First-principles data

Formula  Symmetry  Case  Theory  Remark  Result
BaAl$_4$O$_7$  C2/c  -  WC  -  computed widest gap near the Fermi level 3.762 eV; computed gap between filled and empty levels 3.762 eV
SrRh$_6$SbAs$_3$  P-6m2  neutral As-on-Rh antisite defect (4-fold site), 33-atom cell  r2SCAN+SOC  -  density of states within about 0.4 eV of the Fermi level 0.484 states/eV per atom
LaAu4  I4/mmm  (001) surface, 4.8 Å film  hybrid DFT (HSE06)  doubtful  density of states within about 0.2 eV of the Fermi level 0.364 states/eV per atom
double perovskite MgLa$_2$RhO$_6$(010) surface  -  5.6 Å film  hybrid DFT (HSE06)  -  computed band gap 1.7 eV
Sr$_2$InGaO$_5$  Ima2  -  MACE-MPA-0 (machine-learned potential)  -  volume 15 Å³/atom
AsP$_3$Se$_6$  Cm  -  rev-vdW-DF2  -  formation energy 0.0 eV/atom
Hf$_3$TiZn  Cmcm  -  PET-MAD-S 1.6 (machine-learned potential)  -  shear modulus (Hill average) 32.76 GPa; Young's modulus (Hill average) 88.20 GPa; highest zone-centre vibration of the computed cell 184.3 cm⁻¹; energy of mixing from Ti4Zn and Hf4Zn in the I4/mmm structure 24.64 meV/atom; Poisson's ratio (Hill average) 0.346; longitudinal speed of sound in a polycrystal 3.567 km/s
ZrCo$_3$B$_2$  R-3m  -  vdW-DF-cx  -  density of states within about 0.4 eV of the Fermi level 0.564 states/eV per atom
KTe(11-20) surface  P6$_3$/mmc  5.6 Å film  hybrid DFT (HSE06)  -  computed smallest direct gap 1.859 eV
Zr4CSb2As  -  (11-20) film, about 7 Å thick  DFT (r2SCAN)  -  density of states within about 0.2 eV of the Fermi level 0.580 states/eV per atom
La$_4$HfAs$_5$(100) surface  I4  14.1 Å film  optB88-vdW  -  density of states within about 0.2 eV of the Fermi level 0.251 states/eV per atom
Ti4WRu3  P4/mmm  (110) surface, 8.6 Å film  DFT (PBEsol)  -  work function 4.7 eV
MnRu2Al5  I4/mmm  -  SCAN+rVV10  -  net magnetic moment 0.2 μB/atom
Mg$_3$RhCu$_2$(110) surface  P4/mmm  11.1 Å film  DFT (r2SCAN)  -  mean distance to the nearest neighbour 2.644 Å; distance between the film's outermost nuclei 9.055 Å; shortest distance between two atoms 2.584 Å
Ca3Pt4Ga4  I-42m  neutral Ca vacancy (site 2 of 2), 33-atom cell, from the pure elements  vdW-DF  doubtful: it includes the strain energy of another functional's geometry  formation energy 2.0 eV
Ba$_2$RhPdGa  P4/nmm  neutral Pd-on-Ga antisite defect, 30-atom cell, from the pure elements  DFT (r2SCAN)  -  formation energy 1.6 eV
Ag$_5$BiTe$_6$  C2/m  -  hybrid DFT (HSE06)  -  computed band gap 0.0 eV
Ca2Ir2Ga  Immm  -  OFR2  doubtful: it includes the strain energy of another functional's geometry  formation energy -0.6 eV/atom
Ti$_2$NiPtGe$_2$  P-4m2  -  hybrid DFT (HSE06)  -  volume 16 Å³/atom
LiN3  R-3m  (11-20) surface, 8.1 Å film  hybrid DFT (HSE06)  -  ionization energy 6.7 eV
Cu3Au-type VIr$_3$  -  -  rev-vdW-DF2  -  density of states within about 0.4 eV of the Fermi level 0.671 states/eV per atom
NbSeTe  R3m  two-dimensional crystal, 1 layer  MS-B86bl  -  density of states within about 0.2 eV of the Fermi level 0.979 states/eV per atom
GaAl$_2$P$_3$(10-10) surface  P31m  11.6 Å film  DFT (PBEsol)  -  surface energy 0.8 J/m2
Sr$_2$NbN$_3$(001) surface  C2/c  18.7 Å film  r2SCAN+SOC  -  electron affinity 1.8 eV